DFT results

## monoclinic AlGaN5ScY2 [Cm, no. 8]
PBEsol results
mean electron effective mass: 0.37 electron masses

## orthorhombic Ba2O9SnSrZr2 [Cmmm, no. 65]
PBE results
mean electron effective mass: 0.77 electron masses